First-principles data

According to r2SCAN + spin-orbit coupling, p-type conduction in 4H-SnS2 has a S at carrier concentration 1e+18 cm⁻³ and T = 300 K of 700 μV K⁻¹, a S at carrier concentration 1e+19 cm⁻³ and T = 300 K of 502 μV K⁻¹, a S at carrier concentration 1e+20 cm⁻³ and T = 300 K of 304 μV K⁻¹ and a S at carrier concentration 1e+21 cm⁻³ and T = 300 K of 120 μV K⁻¹.
According to r2SCAN + spin-orbit coupling, electron carriers in Bi2WO6 (space group No. 36) has a S at carrier concentration 1e+18 cm⁻³ and T = 300 K of -536 μV K⁻¹, a S at carrier concentration 1e+19 cm⁻³ and T = 300 K of -338 μV K⁻¹, a S at carrier concentration 1e+20 cm⁻³ and T = 300 K of -144 μV K⁻¹ and a S at carrier concentration 1e+21 cm⁻³ and T = 300 K of -31 μV K⁻¹.
According to r2SCAN + spin-orbit coupling, electron carriers in In2SiS3 (space group No. 2) (remark: The undoped crystal's own electrons and holes change the coefficient by 10 μV/K or more up to 10¹⁸ per cm³ at 900 K, and the second set's often at heavier doping and lower temperature too. Those values hang on the gap, and on giving electrons and holes the same relaxation time. r2SCAN usually makes a gap too narrow. HSE06 gives these bands a gap of 1.02 eV) has a S at carrier concentration 1e+18 cm⁻³ and T = 300 K of -510 μV K⁻¹, a S at carrier concentration 1e+19 cm⁻³ and T = 300 K of -314 μV K⁻¹, a S at carrier concentration 1e+20 cm⁻³ and T = 300 K of -131 μV K⁻¹ and a S at carrier concentration 1e+21 cm⁻³ and T = 300 K of -39 μV K⁻¹.
According to r2SCAN + spin-orbit coupling, p-type conduction in chalcopyrite CuInSe2 (space group No. 122) (remark: The undoped crystal's own electrons and holes change the coefficient by 10 μV/K or more up to 10¹⁹ per cm³ at 300 K, up to 10²⁰ at 600 K and up to 10²⁰ at 900 K, and the second set's often at heavier doping and lower temperature too. Those values, of which some even have their sign reversed, hang on the gap, and on giving electrons and holes the same relaxation time. r2SCAN can close a real gap) has a S at carrier concentration 1e+18 cm⁻³ and T = 300 K of -36 μV K⁻¹, a S at carrier concentration 1e+19 cm⁻³ and T = 300 K of 196 μV K⁻¹, a S at carrier concentration 1e+20 cm⁻³ and T = 300 K of 174 μV K⁻¹ and a S at carrier concentration 1e+21 cm⁻³ and T = 300 K of 68 μV K⁻¹.
At the r2SCAN + spin-orbit coupling level, electron carriers in AgSb(PO4)2 (space group No. 147) shows a S at carrier concentration 1e+18 cm⁻³ and T = 300 K of -415 μV K⁻¹, a S at carrier concentration 1e+19 cm⁻³ and T = 300 K of -223 μV K⁻¹ and a S at carrier concentration 1e+20 cm⁻³ and T = 300 K of -75 μV K⁻¹.
According to r2SCAN + spin-orbit coupling, p-type conduction in Ba2ZnGe2OS6 (space group No. 113) has a S at carrier concentration 1e+18 cm⁻³ and T = 300 K of 718 μV K⁻¹, a S at carrier concentration 1e+19 cm⁻³ and T = 300 K of 520 μV K⁻¹, a S at carrier concentration 1e+20 cm⁻³ and T = 300 K of 323 μV K⁻¹ and a S at carrier concentration 1e+21 cm⁻³ and T = 300 K of 130 μV K⁻¹.
According to r2SCAN + spin-orbit coupling, p-type conduction in Mg2Si2As3P (space group No. 5) has a S at carrier concentration 1e+18 cm⁻³ and T = 300 K of 395 μV K⁻¹, a S at carrier concentration 1e+19 cm⁻³ and T = 300 K of 218 μV K⁻¹, a S at carrier concentration 1e+20 cm⁻³ and T = 300 K of 129 μV K⁻¹ and a S at carrier concentration 1e+21 cm⁻³ and T = 300 K of 80 μV K⁻¹.
According to r2SCAN + spin-orbit coupling, electron carriers in 1T-HfS2 (remark: The undoped crystal's own electrons and holes change the coefficient by 10 μV/K or more up to 10¹⁸ per cm³ at 900 K, and the second set's often at heavier doping and lower temperature too. Those values hang on the gap, and on giving electrons and holes the same relaxation time. r2SCAN usually makes a gap too narrow. HSE06 gives these bands a gap of 1.84 eV) has a S at carrier concentration 1e+18 cm⁻³ and T = 300 K of -602 μV K⁻¹, a S at carrier concentration 1e+19 cm⁻³ and T = 300 K of -405 μV K⁻¹, a S at carrier concentration 1e+20 cm⁻³ and T = 300 K of -217 μV K⁻¹ and a S at carrier concentration 1e+21 cm⁻³ and T = 300 K of -84 μV K⁻¹.
According to HSE06 + spin-orbit coupling, p-type conduction in SrLaAuTe2Se (space group No. 63) has a S at carrier concentration 1e+18 cm⁻³ and T = 300 K of 400 μV K⁻¹, a S at carrier concentration 1e+19 cm⁻³ and T = 300 K of 220 μV K⁻¹, a S at carrier concentration 1e+20 cm⁻³ and T = 300 K of 106 μV K⁻¹ and a S at carrier concentration 1e+21 cm⁻³ and T = 300 K of 27 μV K⁻¹.
At the r2SCAN + spin-orbit coupling level, holes in Li4Ta3NbO12 (space group R3) shows a S at carrier concentration 1e+18 cm⁻³ and T = 300 K of 727 μV K⁻¹, a S at carrier concentration 1e+19 cm⁻³ and T = 300 K of 530 μV K⁻¹, a S at carrier concentration 1e+20 cm⁻³ and T = 300 K of 338 μV K⁻¹ and a S at carrier concentration 1e+21 cm⁻³ and T = 300 K of 178 μV K⁻¹.
At the HSE06 + spin-orbit coupling level, electron carriers in Li2PtO3 (space group No. 12) shows a S at carrier concentration 1e+18 cm⁻³ and T = 300 K of -601 μV K⁻¹, a S at carrier concentration 1e+19 cm⁻³ and T = 300 K of -403 μV K⁻¹, a S at carrier concentration 1e+20 cm⁻³ and T = 300 K of -212 μV K⁻¹ and a S at carrier concentration 1e+21 cm⁻³ and T = 300 K of -74 μV K⁻¹.
At the r2SCAN + spin-orbit coupling level, p-type conduction in MoTeO6 (space group No. 148) shows a S at carrier concentration 1e+18 cm⁻³ and T = 300 K of 745 μV K⁻¹, a S at carrier concentration 1e+19 cm⁻³ and T = 300 K of 547 μV K⁻¹, a S at carrier concentration 1e+20 cm⁻³ and T = 300 K of 348 μV K⁻¹ and a S at carrier concentration 1e+21 cm⁻³ and T = 300 K of 155 μV K⁻¹.
According to HSE06 + spin-orbit coupling, electron carriers in AgTiO(AsO4) (space group No. 15) has a S at carrier concentration 1e+18 cm⁻³ and T = 300 K of -537 μV K⁻¹, a S at carrier concentration 1e+19 cm⁻³ and T = 300 K of -342 μV K⁻¹, a S at carrier concentration 1e+20 cm⁻³ and T = 300 K of -173 μV K⁻¹ and a S at carrier concentration 1e+21 cm⁻³ and T = 300 K of -79 μV K⁻¹.
According to HSE06 + spin-orbit coupling, holes in CaZnPb (space group P63mc) has a S at carrier concentration 1e+18 cm⁻³ and T = 300 K of -22 μV K⁻¹, a S at carrier concentration 1e+19 cm⁻³ and T = 300 K of -22 μV K⁻¹, a S at carrier concentration 1e+20 cm⁻³ and T = 300 K of -19 μV K⁻¹ and a S at carrier concentration 1e+21 cm⁻³ and T = 300 K of 11 μV K⁻¹.
According to r2SCAN + spin-orbit coupling, electron carriers in Na2Ba2B10O17(OH)2 (space group No. 5) has a S at carrier concentration 1e+18 cm⁻³ and T = 300 K of -438 μV K⁻¹, a S at carrier concentration 1e+19 cm⁻³ and T = 300 K of -245 μV K⁻¹, a S at carrier concentration 1e+20 cm⁻³ and T = 300 K of -87 μV K⁻¹ and a S at carrier concentration 1e+21 cm⁻³ and T = 300 K of -18 μV K⁻¹.
At the r2SCAN + spin-orbit coupling level, electrons in CdSbS2Br (space group C2/m) shows a S at carrier concentration 1e+18 cm⁻³ and T = 300 K of -531 μV K⁻¹, a S at carrier concentration 1e+19 cm⁻³ and T = 300 K of -336 μV K⁻¹, a S at carrier concentration 1e+20 cm⁻³ and T = 300 K of -159 μV K⁻¹ and a S at carrier concentration 1e+21 cm⁻³ and T = 300 K of -16 μV K⁻¹.
At the HSE06 + spin-orbit coupling level, p-type conduction in wurtzite-stannite Cu2ZnSnS4 shows a S at carrier concentration 1e+18 cm⁻³ and T = 300 K of 499 μV K⁻¹, a S at carrier concentration 1e+19 cm⁻³ and T = 300 K of 305 μV K⁻¹, a S at carrier concentration 1e+20 cm⁻³ and T = 300 K of 144 μV K⁻¹ and a S at carrier concentration 1e+21 cm⁻³ and T = 300 K of 64 μV K⁻¹.
According to HSE06 + spin-orbit coupling, p-type conduction in Pb2Te3 (space group No. 15) has a S at carrier concentration 1e+18 cm⁻³ and T = 300 K of 486 μV K⁻¹, a S at carrier concentration 1e+19 cm⁻³ and T = 300 K of 300 μV K⁻¹, a S at carrier concentration 1e+20 cm⁻³ and T = 300 K of 141 μV K⁻¹ and a S at carrier concentration 1e+21 cm⁻³ and T = 300 K of 37 μV K⁻¹.
At the HSE06 + spin-orbit coupling level, electron carriers in ordered Sb2Se1.5S1.5 (space group No. 26) shows a S at carrier concentration 1e+18 cm⁻³ and T = 300 K of -494 μV K⁻¹, a S at carrier concentration 1e+19 cm⁻³ and T = 300 K of -301 μV K⁻¹, a S at carrier concentration 1e+20 cm⁻³ and T = 300 K of -130 μV K⁻¹ and a S at carrier concentration 1e+21 cm⁻³ and T = 300 K of -10 μV K⁻¹.
At the HSE06 + spin-orbit coupling level, p-type conduction in ordered In1.5Al0.5O3 (space group No. 148) shows a S at carrier concentration 1e+18 cm⁻³ and T = 300 K of 765 μV K⁻¹, a S at carrier concentration 1e+19 cm⁻³ and T = 300 K of 567 μV K⁻¹, a S at carrier concentration 1e+20 cm⁻³ and T = 300 K of 368 μV K⁻¹ and a S at carrier concentration 1e+21 cm⁻³ and T = 300 K of 168 μV K⁻¹.
According to HSE06 + spin-orbit coupling, electron carriers in BaZnP2O7 (space group No. 2) has a S at carrier concentration 1e+18 cm⁻³ and T = 300 K of -410 μV K⁻¹, a S at carrier concentration 1e+19 cm⁻³ and T = 300 K of -219 μV K⁻¹ and a S at carrier concentration 1e+20 cm⁻³ and T = 300 K of -72 μV K⁻¹.
According to HSE06 + spin-orbit coupling, p-type conduction in OsGe2 (space group No. 12) has a S at carrier concentration 1e+18 cm⁻³ and T = 300 K of 380 μV K⁻¹, a S at carrier concentration 1e+19 cm⁻³ and T = 300 K of 295 μV K⁻¹, a S at carrier concentration 1e+20 cm⁻³ and T = 300 K of 134 μV K⁻¹ and a S at carrier concentration 1e+21 cm⁻³ and T = 300 K of 44 μV K⁻¹.
At the HSE06 + spin-orbit coupling level, electrons in KCaBe2(BO3)2F (space group P-31c) shows a S at carrier concentration 1e+18 cm⁻³ and T = 300 K of -420 μV K⁻¹, a S at carrier concentration 1e+19 cm⁻³ and T = 300 K of -228 μV K⁻¹ and a S at carrier concentration 1e+20 cm⁻³ and T = 300 K of -77 μV K⁻¹.
According to HSE06 + spin-orbit coupling, p-type conduction in wurtz-stannite Li2CdGeO4 has a S at carrier concentration 1e+18 cm⁻³ and T = 300 K of 729 μV K⁻¹, a S at carrier concentration 1e+19 cm⁻³ and T = 300 K of 531 μV K⁻¹, a S at carrier concentration 1e+20 cm⁻³ and T = 300 K of 335 μV K⁻¹ and a S at carrier concentration 1e+21 cm⁻³ and T = 300 K of 161 μV K⁻¹.